Simulation summary

When orthorhombic Ni₈InAu₃Zn₄ in Immm is calculated with PET-OMat-S (machine-learned potential) (remark: doubtful: the cell and its end members may not have kept one structure), the ΔH_mix relative to Ni₂AuZn (I4/mmm) and Ni₂InZn (I4/mmm) is -8.086 meV per atom.